First-principles data

Q: What does r2SCAN+rVV10 give for the reaction BH2* → BH* + H* (decomposition of an adsorbed fragment; the group's H moves to a surface Ge atom that is two bonds from its site, and its B atom bonds to a surface Sn atom that is bonded to its site) at the two atoms of one dimer (Ge-BH2 and Sn-H) on otherwise unpassivated Ge(001)-(2×1) (2.56 nm² cell) (remark: this method missed its lab check on barriers; the surface rearranged as it relaxed)?
A: The activation energy is 1.79 eV and the reverse reaction barrier is 0.91 eV.

Task: estimate the optB88-vdW//rev-vdW-DF2 result for CCCHCO(ads) → CHCO(ads) + C2(ads) on Mo(110) (remark: the same calculation in rev-vdW-DF2 missed its lab check).
Answer: activation energy (E_a) relative to the adsorbed reactant state 0.81 eV

Q: What does r2SCAN give for a Ga atom (bonded to 5 O; to 4 O without the defect; 2.39 Å from the defect) at interstitial H (charge -1; as a hydroxyl; nearest metals Ga at 2.4 Å, In at 2.5 Å, In at 2.8 Å, In at 3.2 Å and Zn at 3.3 Å) in non-crystalline InGaZnO4 formed by cooling at 3 kelvin per picosecond (remark: such values missed their lab check; a learned potential made the glass; it may ionize in a larger cell; metals trap two of the electrons, and in HSE06 such forms are almost never as stable as charge +1; includes a lasting rearrangement of the glass)?
A: The ⁷¹Ga C_Q is -11.2 MHz and the electric-field-gradient (EFG) asymmetry η is 0.80.

Q: What does PBEsol ΔSCF on r2SCAN+rVV10 geometries give for a surface Ru atom (bonded to H, 6 Al and 4 Ru, and to C and Zn of the adsorbate; 0.2 Å above the adsorbate-free surface's top heavy atom; one of 2 alike) beside intact adsorbed ZnEt2 on bare RuAl(110) (coverage 1.00 per nm²) (remark: its lab check passed, but had no case like this; at best metastable, as a reacted form is lower)?
A: The Ru 3d5/2 BE shift from the substrate signal is 0.28 eV.

Q: What does DD-RSH-CAM give for Au on the Al site in wurtzite aluminum nitride?
A: The most positive thermodynamically stable charge state is 2 e and the lower limit of the stable charge states is -2 e.

Task: estimate the HSE06 on r2SCAN geometries result for an O atom (bonded to 1 In and 2 Zn; 3.77 Å from the defect) at interstitial H (charge +1; as a hydroxyl; nearest metals Ga at 2.4 Å, Zn at 2.6 Å, In at 2.7 Å, Ga at 2.8 Å and In at 2.9 Å) in In-Ga-Zn oxide (amorphous, 2:2:1 metal atomic ratio) (remark: such values missed their lab check; a learned potential made the glass).
Answer: C_Q (e²qQ/h) of ¹⁷O 4.96 MHz

Q: What does rev-vdW-DF2 give for the surface reaction cyclo[CH2CH2CH2CHCH](ads) → cyclo[CH2CH2CHCHCH](ads) + H(ads) on CoAl(110) with mixed Al/Co termination (remark: this method missed its lab check)?
A: The activation energy (E_a) relative to the adsorbed reactant state is 0.48 eV and the transition-state energy relative to the gas-phase reactant is -0.90 eV.

Task: estimate the optB88-vdW//rev-vdW-DF2 result for atomic Cl adsorbed on Al/Ni-terminated NiAl(110) precovered with 8.5 Cl per nm² (0.94 nm² cell) (remark: the same calculation in rev-vdW-DF2 missed its lab check on clean surfaces).
Answer: ΔE_ads (negative for stable adsorption) -2.47 eV and coverage-induced change in adsorption energy from the clean surface (positive if weaker) 0.82 eV